DFT results

A neutral Pt-on-Sc antisite in Sc2CrPt9 (space group P4/mmm) (24-atom cell, from the pure elements) was studied in r²SCAN+rVV10 (remark: doubtful: it includes the strain energy of another functional's geometry), where its E_f equals 4.58 eV.
Within LDA, a nitrogen-on-arsenic substitution (site 2 of 3) in In8As7Sb (space group R3) (1 out of 14) (remark: doubtful: it includes the strain energy of another functional's geometry) is found to have a substitution energy of 0.87 eV.